DFT (PBEsol) run on Mo (Im-3m), ordered alloy with Se on 1 of 16 Mo sites, neutral Mo15Se cell of symmetry Pm-3m finished: mean lattice constant a (of the host's cell) = 3.129 Å
rev-vdW-DF2 run on α-cristobalite SiO₂(101) surface with 4.9 single silanol groups per nm², band of the O-H stretch of hydrogen-bonded OH bonded to Si (one mode per cell) at the reacting site after the step O-HfBr3* + NH3 → O-HfBr2(NH2)* + HBr (earlier: HfBr4 binds at O-H and loses Br as HBr), slab model with a cell area of 1.6 nm² (remark: not checked against measurements; the product may have lower forms) finished: infrared intensity (per cell, field normal to the surface) = 320 km/mol
TASK on r²SCAN geometries run on CdTe (F-43m) with Cu on 6.25% of the Cd sites (9.0×10²⁰ cm⁻³), periodic array of neutral dopants, at the undoped r2SCAN+rVV10 lattice, no spin-orbit coupling (remark: not checked against measurements) finished: mean energy of the lowest minority-spin Cu d level in the valence band (above the valence band edge) = -1.27 eV, bottom of the lowest minority-spin Cu d level in the valence band (above the valence band edge) = -1.71 eV, top of the lowest minority-spin Cu d level in the valence band (above the valence band edge) = -0.830 eV, filling of the lowest minority-spin Cu d level in the valence band = 100 %, share on Cu of the lowest minority-spin Cu d level in the valence band = 33 %
PBEsol on rescaled r²SCAN geometries run on OsAl (Pm-3m), free-standing 0.21 nm thick (110) film, 1 atomic layer (remark: the relaxation wasn't fully converged) finished: largest atomic magnetic moment = 1.16 μB, lowest atomic magnetic moment (negative if opposed to the largest) = -0.02 μB, net sum of the atomic magnetic moments (per 2-atom cell) = 1.14 μB
r²SCAN+rVV10 run on orthorhombic (oIII, Pca2_1) Hf₀.₅Zr₀.₅O₂ with 3.12% of its oxygen sites left vacant without charge compensation, (001)-oriented film at -2% biaxial strain, single Hf₁₆Zr₁₆O₆₂ special quasirandom structure finished: volume per cation site = 32.49 Å³, mean polar displacement of the anions from their fluorite sites = 0.317 Å, mean in-plane stress (positive if tensile) = -9.9 GPa
r²SCAN+rVV10 run on galena (lead sulfide) (Fm3̄m), Cl substituting for S (Cl_S) finished: distance from the Cl atom to its nearest neighbour, Pb (charge +1) = 3.10 Å, displacement of the Cl atom from the lattice site (charge +1) = 0.01 Å
HSE06 on r²SCAN geometries run on silicon (Fd3̄m), W substituting for Si at the 30° Shockley partial, Burgers vector 1/6⟨112⟩, line along ⟨110⟩, glide plane (111), core structure: glide set, with its core atoms paired along the line, one defect per 15.4 Å of line (remark: the same calculation in r2SCAN missed its lab check) finished: binding energy to the dislocation (positive if they attract, Fermi level 0.16 eV above the valence band) = 0.85 eV, binding energy to the dislocation (positive if they attract, Fermi level 1.11 eV above the valence band) = 0.78 eV
LDA + Landauer transport run on Co_Ru defect at the Σ9 (221)[11̄0] symmetric tilt GB in CsCl-type RuAl, 3.75 solute atoms/nm² (remark: the same calculation in r2SCAN missed its lab check on pure metals' clean boundaries; the functionals differ widely on the added resistance; what a magnetic solute adds depends strongly on the functional; the functionals differ on the solute's moment; may not be converged) finished: specific resistance of one spin channel alone (spin up) = 2.13 fΩ m², specific resistance of one spin channel alone (spin down) = 1.68 fΩ m²
optB88-vdW on rev-vdW-DF2 geometries run on bare tetragonal SrTiO3(001), SrO-ended, ordered monolayer of the carboxylic acid C11H5F17O2 (R-COOH → RCOO* + H*, R = 1H,1H,2H,2H-perfluorodecyl, H* on a surface anion), 1-molecule cell, 3.3 molecules/nm² (remark: this kind of calculation missed its lab check; such changes were mostly too negative) finished: change in work function on coating (the step in the vacuum level, with no band bending) = 3.29 eV
HSE06 hybrid DFT run on hafnon (hafnium silicate), H in an interstitial position paired with F substituting for O (Hᵢ–F_O), charge +1, spin 1/2, about C1 symmetry, nucleus: O with 1 Si at 1.60 Å and 2 Hf at 2.20 to 2.24 Å, 2.61 Å from the atom with the most spin (remark: this charge is never the stable one) finished: principal ¹⁷O hyperfine value (smallest in size) = -4.15 MHz, principal ¹⁷O hyperfine value (middle in size) = -4.23 MHz, principal ¹⁷O hyperfine value (largest in size) = -15.6 MHz, core-polarization part of the isotropic ¹⁷O hyperfine coupling = 2.74 MHz
harmonic transition-state theory on r²SCAN+rVV10//rev-vdW-DF2 run on the reaction Rh(C2H4)2(acac)* → Rh(C2H4)(acac)* + C2H4* on Rh(211) precovered with 5.6 CH3 per nm², 1.78 nm² cell, acac: acetylacetonate (remark: the same calculation in rev-vdW-DF2 missed its lab check on clean surfaces' barriers; DFT didn't follow the whole path; the slab's lower magnetic state isn't used; may be too fast, as any rise to the separated fragments isn't counted) finished: log10 of the forward rate constant in s⁻¹ (200 °C) = 9.4, log10 of the forward rate constant in s⁻¹ (300 °C) = 10.0, log10 of the forward rate constant in s⁻¹ (400 °C) = 10.5, log10 of the reaction probability per collision from the gas (300 °C, if the layer doesn't block it) = 0.0
LAK on r²SCAN geometries run on amorphous Ga-Zn mixed oxide with a molar Ga-to-Zn ratio of 2:1, Ga atom (bonded to 4 O; 3.85 Å from the defect) at interstitial H (charge +1; as a hydroxyl; nearest metals Zn at 2.3 Å, Ga at 2.4 Å, Zn at 2.8 Å, Ga at 3.0 Å and Ga at 3.1 Å) (remark: such values missed their lab check; a learned potential made the glass) finished: quadrupole coupling C_Q of ⁷¹Ga = -10.2 MHz
r²SCAN+rVV10 run on Hf₀.₅Zr₀.₅O₂:Ba (Pca2₁, 3.12% cation-site substitution, 1.56% of O sites vacant for charge balance), Zr₁₆Hf₁₅BaO₆₃ SQS (one configuration), (111) film strained biaxially by +3%, collective polarization reversal, anions crossing the cation planes, Pbcm-mediated finished: mean travel of the anions relative to the cations = 0.784 Å, effective charge of an anion over its travel = -2.04 e
PBEsol ΔSCF on r²SCAN+rVV10 geometries run on Si₀.₅Ge₀.₅(100)-(2×1) with the dangling bond of every dimer atom saturated by one H, surface Ge atom (bonded to H and 2 Ge, and to C of the adsorbate; 0.1 Å above the adsorbate-free surface's top heavy atom) beside reacted C2H2 (inserted into a surface Ge-Si bond), surface coverage 0.82 nm⁻² (remark: one random arrangement of the alloy; a 3p hole stands in for the 3d one; other products may be lower) finished: core-level Ge 3d5/2 binding energy (from the vacuum level of the adsorbate-free surface, calibrated to one measured line) = 34.04 eV, core-level Ge 3d5/2 binding-energy shift (relative to the substrate's own line) = 0.36 eV
HSE06 hybrid DFT run on monoclinic zirconia, La substituting for Zr paired with Hf substituting for Zr (La_Zr–Hf_Zr), charge 0, spin 1/2, about C1 symmetry, nucleus: O with 1 O at 2.11 Å, 3 Zr at 2.21 to 2.25 Å and 1 Hf at 2.50 Å, 2.11 Å from the atom with the most spin (remark: a lower, rearranged state exists) finished: principal ¹⁷O hyperfine value (smallest in size) = 1.27 MHz, principal ¹⁷O hyperfine value (middle in size) = 2.21 MHz, principal ¹⁷O hyperfine value (largest in size) = -227 MHz, core-polarization part of the isotropic ¹⁷O hyperfine coupling = 65.6 MHz
LAK on r²SCAN geometries run on amorphous Ga-Zn oxide (Ga:Zn = 1:1), O atom (bonded to 2 Ga and 1 Zn at 1.83 to 2.00 Å), defect-free, quenched sample 7 (remark: such values missed their lab check; a learned potential made the glass; the sign means little, as η is near 1) finished: quadrupole coupling C_Q of ¹⁷O = 3.88 MHz
r²SCAN+rVV10 with HSE06 band edges + a hydrogenic model with r²SCAN's band mass run on rhombohedral Bi2Te3 (R-3m), Pb on Bi's site (remark: spin-orbit coupling matters here, and is left out; this method missed its lab check) finished: transition level above valence band (0/-1) = 0.00 eV, transition level below conduction band (0/-1) = 0.84 eV
RPBE//r²SCAN+rVV10 run on O-covered (3.8 per nm²) rearranged C54-TiSi₂(001), starting from the bare surface, in-plane supercell area: 1.57 nm2 (remark: a rebuilt layer, which a real surface needn't reach) finished: work function = 4.34 eV, change in work function from the unmodified surface = 0.04 eV
RPBE//rev-vdW-DF2 run on decomposition of surface-bound HCHO to surface-bound CH₂ and O on Ru(0001) with 5.9 coadsorbed C₂H₅ per nm², periodic surface cell of 1.02 square nanometres finished: energy of the transition state less that on the clean surface, both relative to the gas = 0.84 eV
r²SCAN on HSE06 geometries run on alpha-alumina (R3̄c), Zn substituting for Al paired with N substituting for O (Zn_Al–N_O), charge -1, spin 1/2, about C1 symmetry, nucleus: Al with 5 O at 1.89 to 1.95 Å and 1 N at 1.94 Å, 1.94 Å from the atom with the most spin (remark: the isotropic part lacks core polarization) finished: isotropic ²⁷Al hyperfine coupling a = -18.8 MHz, axial ²⁷Al hyperfine coupling b (A∥ = a + 2b) = 0.92 MHz
PBEsol ΔSCF on HSE06 geometries run on amorphous Al2O3 on amorphous SiO2, O atom (bonded to 1 Si at 1.68 Å and 2 Al at 1.89 to 1.97 Å; 2.3 Å from the defect's centre; 0.6 Å into the amorphous SiO2 from the interface) at an O vacancy with added H (charge -1; 1.4 Å into the amorphous Al2O3 from the interface) in a stack (remark: atoms' shifts narrowly missed their lab check; one small model of the interface; includes a wider rearrangement of the stack; includes this model's interface dipole) finished: core-level O 1s binding-energy shift (relative to the mean line inside the amorphous Al2O3 without the defect) = 0.57 eV, initial-state part of the O 1s shift (relative to the mean line inside the amorphous Al2O3 without the defect) = 0.65 eV, final-state (screening) part of the O 1s shift (relative to the mean line inside the amorphous Al2O3 without the defect) = -0.08 eV
r²SCAN on r²SCAN+rVV10 geometries run on (110) surface of tungsten with a 2×1 superstructure of oxygen in threefold hollows at half-monolayer coverage, surface W atom (bonded to 2 O and 10 W, and to C of the adsorbate; 1.2 Å below the adsorbate-free surface's top heavy atom) beside reacted Mo(CO)6 (split into C5MoO5 (on O) and CO (on W)), surface coverage 0.88 nm⁻² (remark: other products may be lower) finished: Bader charge of W (ground state) = 0.69 e, Bader charge of W (with the core hole, counting its charge) = 0.14 e
LC-ωPBE-D3(BJ)/SMD//B3LYP-D4 run on acid hydrolysis of the Si–Ge bond in the SiGe cluster model Si(GeH₃)₂(OH)-GeH₃ by aqueous H₃O⁺, explicit solvation by 3 further H2O, 1 mol dm⁻³ etchant, associative mechanism as an alternative to the lowest route found (remark: this method missed its lab check; probably too high, as the hydronium must stay beside the bond; ωB97M-V's barriers for Ge and SiGe are far above those from measured etch rates) finished: Gibbs energy barrier at 25 °C (largest rise from the reactants or any minimum reached first) = 162.1 kJ/mol
r²SCAN+rVV10 run on Ta(NtBu)(NEt2)3 adsorbed on fluorinated β-Ga2O3(010), with 2.9 terminal F and 8.7 bridging F per nm², coverage 0.49 per nm², intact (remark: the surface is metastable, as it has a lower form) finished: net Bader charge on the adsorbate = 0.54 e, vacuum level shift on adsorption = -1.33 eV
PBEsol on HSE06 geometries run on m-hafnium oxide, N in an interstitial position paired with Zr substituting for Hf (Nᵢ–Zr_Hf), charge 0, spin 1/2, about C1 symmetry, nucleus: Hf with 7 O at 2.07 to 2.29 Å and 1 N at 2.21 Å, 2.21 Å from the atom with the most spin (remark: this charge is never the stable one; the isotropic part lacks core polarization) finished: isotropic ¹⁷⁷Hf hyperfine coupling a = -10.4 MHz, axial ¹⁷⁷Hf hyperfine coupling b (A∥ = a + 2b) = -0.20 MHz
r²SCAN+rVV10 run on Hf₀.₅Zr₀.₅O₂:Ti (Pca2₁, Ti on 12.5% of cation sites), Hf₁₄Zr₁₄Ti₄O₆₄ SQS (one configuration), (111) film strained biaxially by +2%, collective polarization reversal, anions crossing the cation planes, Pbcm-mediated finished: volume per cation site (at the transition state) = 33.13 Å³, computed band gap (at the transition state) = 3.3 eV
RPBE//r²SCAN+rVV10 run on (111) surface of germanium with every outermost atom terminated by a single hydrogen atom, etch step Cl2(g) → Cl (on a further Ge) + Cl (on a further Ge), with the surface's Ge-Ge and Ge-Ge parted, and Ge-H formed (the first reaction of Cl2 near the Ge-Ge back bond of (*Ge)2GeCl2; once the site has reacted with 1 HCl), lateral cell size: 1.25 nm² (remark: r2SCAN+rVV10 missed its lab check on barriers; a lower path may exist; another bond may react more easily) finished: activation barrier (from the adsorbed state) = 0.58 eV, transition-state energy (relative to the separated reactants) = 0.78 eV, reverse barrier = 1.19 eV, overall barrier (largest rise from any state to a later one) = 0.78 eV
r2SCAN meta-GGA run on HZO (Pc), Y substituting for Zr paired with N substituting for O (Y_Zr–N_O), polar orthorhombic polymorph, (001) planes occupied alternately by hafnium and zirconium, defect of net charge 0 at the oxygen position 2.04 to 2.13 Å from 2 Hf and 2.17 Å from 1 Zr finished: Bader charge of Hf (one atom 2.8 Å from the defect's centre) = 2.61 e, Bader charge of Zr (one atom 3.1 Å from the defect's centre) = 2.65 e, Bader charge of O (one atom 3.1 Å from the defect's centre) = -1.36 e, Bader charge of O (one atom 3.3 Å from the defect's centre) = -1.33 e, Bader charge of O (one atom 3.5 Å from the defect's centre) = -1.34 e, Bader charge of O (one atom 3.8 Å from the defect's centre) = -1.32 e
ωB97X-D3(BJ) run on gaseous V(vinyl)4, name: tetravinylvanadium finished: V-C distance (center to ligand) = 1.997 Å, smallest C-V-C angle = 102 degrees, largest C-V-C angle = 113 degrees
r²SCAN on r²SCAN+rVV10 geometries run on bare (101̄0) face of GaN, In atom (bonded to 3 C, and to N of the surface) of intact adsorbed InMe3, surface coverage 1.01 nm⁻² (remark: at best metastable, as a reacted form is lower) finished: Bader charge of In (ground state) = 1.26 e, Bader charge of In (with the core hole, counting its charge) = 1.59 e, adsorbate's gain of Bader electrons with the core hole (which overstates the charge transfer) = 0.25
r2SCAN meta-GGA run on amorphous In-Zn mixed oxide with a molar In-to-Zn ratio of 5:1, O atom (bonded to 4 In; 3.15 Å from the defect) at an O vacancy (charge +2; the missing O was bonded to 3 In; nearest metals In at 2.1 Å, In at 2.1 Å, In at 2.7 Å, Zn at 3.0 Å and In at 3.8 Å) (remark: not checked against measurements; a learned potential made the glass; without the cell's charged background, about 0.2 eV higher per unit of positive charge; with the core hole its sign may differ) finished: initial-state O 1s binding-energy shift (relative to its element's mean in the defect-free film) = 0.41 eV, initial-state O 1s binding-energy shift (relative to the same atom without the defect) = 0.04 eV
binary-encounter-Bethe (BEB) theory on G0W0 levels//ωB97X-D3(BJ) run on gaseous CH2I2, name: diiodomethane (remark: this method missed its lab check) finished: peak total electron-impact ionization cross section = 13.9 Å²